First-principles data

transition-state theory on HSE06-D3(BJ)//r2SCAN+rVV10 run on amorphous SiO2 film surface with an areal OH density of 4.1/nm², MoOF4 adsorbed on a full inhibitor layer of (dimethylamino)trimethylsilane (bound by SiMe3(NMe2) + H* → SiC3H9* + C2H7N; 2.8 per nm²), 1.45 nm² periodic slab model (remark: not checked against measurements; one patch of a glass that a learned potential made; the slab has a lower form; with estimated vibrations) finished: 250 °C rate constant for desorption as the intact molecule, as log10(k/s⁻¹) = 12.1, 400 °C rate constant for desorption as the intact molecule, as log10(k/s⁻¹) = 13.0
r²SCAN run on low-density a-InGaZnO4 model with ρ = 5.24 g·cm⁻³, Ga atom (bonded to 4 O; 2.78 Å from the defect) at an O vacancy holding two H (charge 0; as two H on metals; the missing O was bonded to 2 Ga and 2 Zn; nearest metals Ga at 1.8 Å, Zn at 2.1 Å, Ga at 2.7 Å, Zn at 2.7 Å and Zn at 3.6 Å) (remark: not checked against measurements; a learned potential made the glass; includes a lasting rearrangement of the glass; with the core hole its sign may differ) finished: initial-state Ga 1s core-level binding energy shift relative to the Ga average in the defect-free film = -0.18 eV, initial-state chemical shift of the Ga 1s XPS binding energy from the same atom's defect-free value = -0.25 eV
r²SCAN run on amorphous In-Ga-Zn oxide (In:Ga:Zn = 2:1:1), In atom (bonded to 5 O; to 6 O without the defect; 3.84 Å from the defect) at an O vacancy holding one H (charge -1; as H on metal; the missing O was bonded to 2 In and 1 Ga; nearest metals Ga at 1.5 Å, In at 1.7 Å, In at 2.3 Å, Ga at 3.8 Å and In at 3.9 Å) (remark: such values missed their lab check, which had only other elements; a learned potential made the glass; metals trap two of the electrons, and in HSE06 such forms are almost never as stable as charge +1) finished: ¹¹⁵In quadrupole coupling C_Q (eQV_zz/h) = 270 MHz, ηQ = 0.26
r2SCAN+rVV10 run on m-HfO2 (P21/c), in-plane cell vectors of the polar phase's (111) plane scaled by -3% biaxial strain, own orientation of lowest energy (remark: not checked against measurements; the monoclinic phase is strongly distorted) finished: shortest axis of the pseudocubic unit cell = 5.005 Å, median of the three pseudocubic lattice parameters = 5.126 Å, length of the longest pseudocubic cell edge = 5.322 Å
RPBE at r2SCAN's lattice run on diamond cubic Si in #227, Sb_Si–Cl_i center, charge 0, C1 symmetry, local vibrational mode: the only one (remark: may depend on the cell's size and k-points) finished: harmonic vibrational frequency = 526 cm^-1
RPBE//rev-vdW-DF2 run on Ir(acac)3 adsorbed on Ir(111) precovered with 1.9 acac per nm², 1.61 nm² cell, acac: acetylacetonate (remark: the same calculation in rev-vdW-DF2 missed its lab check on clean surfaces) finished: binding energy to the surface (negative if bound) = 0.84 eV
rev-vdW-DF2 run on Zn(C2H5)F/Ru(0001) (remark: this method missed its lab check) finished: binding energy to the surface (negative if bound) = -1.47 eV, formation energy (reference phases: Zn(s), CH4(g), HF(g), H2(g)) = 0.30 eV
ωB97M-V/C-PCM//B3LYP-D4 run on HF-induced Si–C bond rupture in Si(CH2SiH3)(OH)2-CH2SiH3 (a molecular model of SiC or SiCO) in aqueous media, 3 extra explicit H2O, [etchant] = 1 M, dissociative mechanism (remark: this method missed its lab check; no saddle was found, so a constrained structure stands in for it) finished: TS3 free energy relative to infinitely separated reactants (Si–F bond-forming step with 3 H transfers, T = 25 °C) = 132.1 kJ/mol